{"formula": "cubic Ni₂Hf", "sg": "Fd3̄m", "case": "cell parameters taken from HfZn₂", "xc": "PET-OMat-S (machine-learned potential)", "minimum optical phonon frequency ω_min at the Γ point (imaginary modes negative) [cm^-1]": -28.79}
{"formula": "CsCl-type MoTa", "case": "+1% (111) biaxial strain", "xc": "vdW-DF-cx", "minimum optical phonon frequency ω_min at the Γ point (imaginary modes negative) [cm^-1]": 223.8}
{"formula": "trigonal LaCe₂O₃", "sg": "P3̄m1", "xc": "PBEsol", "minimum optical phonon frequency ω_min at the Γ point (imaginary modes negative) [cm^-1]": 109.0}
{"formula": "1T-TaS2", "sg": "P-3m1", "case": "-0.5% uniaxial strain along [1-100]", "xc": "PBE+D3(BJ)", "minimum optical phonon frequency ω_min at the Γ point (imaginary modes negative) [cm^-1]": 228.8}
{"formula": "monoclinic Ga₃B₃N₅As", "sg": "Cm", "xc": "MACE-MPA-0 (machine-learned potential)", "minimum optical phonon frequency ω_min at the Γ point (imaginary modes negative) [cm^-1]": 79.97}
{"formula": "beta-quartz SiO₂", "case": "+1.6% (0001) biaxial strain", "xc": "Vashishta (force field)", "minimum optical phonon frequency ω_min at the Γ point (imaginary modes negative) [cm^-1]": -94.05}
{"formula": "cubic Cs₂GeCl₆", "sg": "Fm3̄m", "case": "-0.75% (001) biaxial strain", "xc": "PET-MAD-S 1.6 (machine-learned potential)", "minimum optical phonon frequency ω_min at the Γ point (imaginary modes negative) [cm^-1]": 68.43}
{"formula": "hexagonal MoTaSe₄", "sg": "P6̄m2", "case": "+3% (0001) biaxial strain", "xc": "PBE+D3(BJ)", "minimum optical phonon frequency ω_min at the Γ point (imaginary modes negative) [cm^-1]": 29.92}
{"formula": "orthorhombic YRbOTe", "sg": "Pmm2", "case": "-1.5% (001) biaxial strain", "xc": "PET-OMat-S+D3(BJ) (machine-learned potential)", "minimum optical phonon frequency ω_min at the Γ point (imaginary modes negative) [cm^-1]": 43.23}
{"formula": "orthorhombic V₃WO₈", "sg": "Pmmm", "xc": "PET-OMat-S (machine-learned potential)", "remark": "doubtful: it relaxed to a cell whose proportions differ from the given one's by over 8%", "minimum optical phonon frequency ω_min at the Γ point (imaginary modes negative) [cm^-1]": 82.80}
{"formula": "PtNiSi", "sg": "F-43m", "xc": "PBE", "minimum optical phonon frequency ω_min at the Γ point (imaginary modes negative) [cm^-1]": 174.5}
{"formula": "tetragonal Al₂Zn", "sg": "I4/mmm", "case": "under an applied pressure of 4 GPa", "xc": "PET-OMat-S (machine-learned potential)", "minimum optical phonon frequency ω_min at the Γ point (imaginary modes negative) [cm^-1]": 119.0}
{"formula": "cubic Zn₃CdSe₄", "sg": "P4̄3m", "xc": "PBEsol", "minimum optical phonon frequency ω_min at the Γ point (imaginary modes negative) [cm^-1]": 49.75, "extraordinary minus ordinary refractive index": 0.000}
{"formula": "CdHgTe2", "sg": "P3m1", "xc": "PET-OMAD-S (machine-learned potential)", "minimum optical phonon frequency ω_min at the Γ point (imaginary modes negative) [cm^-1]": 19.24}
{"formula": "orthorhombic NbScO₄", "sg": "Cmmm", "xc": "PBEsol", "minimum optical phonon frequency ω_min at the Γ point (imaginary modes negative) [cm^-1]": -113.0, "average high-frequency dielectric constant": 5.826}
{"formula": "tetragonal Al₆Sb₅Bi", "sg": "P4̄m2", "xc": "PBE", "minimum optical phonon frequency ω_min at the Γ point (imaginary modes negative) [cm^-1]": 38.56}
{"formula": "trigonal AlGa₂N₂As", "sg": "P3m1", "xc": "PET-OMat-S (machine-learned potential)", "minimum optical phonon frequency ω_min at the Γ point (imaginary modes negative) [cm^-1]": 86.85}
{"formula": "tetragonal ZrHfO₄", "sg": "P4̄m2", "case": "+1.6% strain along [110], no Poisson relaxation", "xc": "PBEsol", "minimum optical phonon frequency ω_min at the Γ point (imaginary modes negative) [cm^-1]": 69.74, "average high-frequency dielectric constant": 5.369, "isotropically averaged refractive index n(λ → ∞)": 2.317}
{"formula": "tetragonal TiZrSn₂O₆", "sg": "P4mm", "xc": "PBE", "minimum optical phonon frequency ω_min at the Γ point (imaginary modes negative) [cm^-1]": -28.81}
{"formula": "Zn2Si", "sg": "Fd-3m", "xc": "PBEsol", "minimum optical phonon frequency ω_min at the Γ point (imaginary modes negative) [cm^-1]": -68.70}
{"formula": "trigonal MnNa₂N₂", "sg": "P3̄m1", "xc": "SevenNet-l3i5 (machine-learned potential)", "minimum optical phonon frequency ω_min at the Γ point (imaginary modes negative) [cm^-1]": 124.1}
{"formula": "cubic double perovskite NbYBa₂O₆", "case": "shear strain of +1.8% between the [110] and [001] directions", "xc": "PBEsol", "minimum optical phonon frequency ω_min at the Γ point (imaginary modes negative) [cm^-1]": -105.3}
{"formula": "trigonal ZrSe₂", "sg": "P3̄m1", "case": "+2% strain along [11̄00], no Poisson relaxation", "xc": "MACE-MPA-0+D3(BJ) (machine-learned potential)", "minimum optical phonon frequency ω_min at the Γ point (imaginary modes negative) [cm^-1]": 122.2}
{"formula": "zinc-blende MnN", "sg": "F4̄3m", "case": "+2% biaxial strain in (110), no Poisson relaxation", "xc": "PET-OMat-S (machine-learned potential)", "minimum optical phonon frequency ω_min at the Γ point (imaginary modes negative) [cm^-1]": 528.6}
{"formula": "rhombohedral GeS", "sg": "R3m", "xc": "PW91", "minimum optical phonon frequency ω_min at the Γ point (imaginary modes negative) [cm^-1]": 123.5}
{"formula": "chalcopyrite GaCuSe₂", "case": "under an applied pressure of 4 GPa", "xc": "PBE", "minimum optical phonon frequency ω_min at the Γ point (imaginary modes negative) [cm^-1]": 56.72}
{"formula": "hexagonal-diamond Ge", "case": "-2.4% biaxial strain in (101̄0), no Poisson relaxation", "xc": "optB86b-vdW", "remark": "doubtful: the k-mesh, or the interpolation on it, may be too coarse", "minimum optical phonon frequency ω_min at the Γ point (imaginary modes negative) [cm^-1]": 36.96}
{"formula": "orthorhombic NiIrFe", "sg": "Imm2", "xc": "MACE-MPA-0 (machine-learned potential)", "remark": "not the ground state", "minimum optical phonon frequency ω_min at the Γ point (imaginary modes negative) [cm^-1]": 117.2}
{"formula": "tetragonal SiGe₂C", "sg": "P4̄m2", "xc": "PBEsol", "minimum optical phonon frequency ω_min at the Γ point (imaginary modes negative) [cm^-1]": 117.5}
{"formula": "rhombohedral AlRuLa₂O₆", "sg": "R3̄", "xc": "SevenNet-l3i5 (machine-learned potential)", "minimum optical phonon frequency ω_min at the Γ point (imaginary modes negative) [cm^-1]": 54.56}
{"formula": "cubic PtYSb", "sg": "F4̄3m", "xc": "r2SCAN", "minimum optical phonon frequency ω_min at the Γ point (imaginary modes negative) [cm^-1]": 125.1}
{"formula": "tetragonal TaBiSr₂O₆", "sg": "I4/m", "xc": "SevenNet-l3i5 (machine-learned potential)", "minimum optical phonon frequency ω_min at the Γ point (imaginary modes negative) [cm^-1]": -127.2}